Computed values

- ε-InSe: r2SCAN+D3(BJ)-ATM Hill-averaged shear modulus GH 14.50 GPa, polycrystalline Young's modulus (Hill) 36.61 GPa, total energy with respect to the R3m structure 0.14 meV/atom, Poisson's ratio νH in the Hill approximation 0.262